First-principles data

## Ca$_2$SeTe (P$\bar{6}$m2, #187)
r2SCAN meta-GGA results
mean atomic volume: 36 Å³ per atom

## BiInS$_3$ (R$\bar{3}$, #148)
r²SCAN+D3(BJ) results
hole effective mass m$_h$* harmonically averaged over directions: 1.132 m_e